DFT results

amorphous InGaZnO4 cooled from the melt at 3 K/ps, Zn atom (bonded to 4 O; 3.94 Å from the defect) at an O vacancy holding one H (charge -1; as H on metal; the missing O was bonded to 1 Ga and 3 Zn; nearest metals Zn at 2.0 Å, Ga at 2.0 Å, In at 2.1 Å, Zn at 2.8 Å and Ga at 2.9 Å) | LAK on r²SCAN geometries (remark: such values missed their lab check; a learned potential made the glass; metals trap two of the electrons, and in HSE06 such forms are almost never as stable as charge +1) | ⁶⁷Zn quadrupolar coupling constant C_Q 19.9 MHz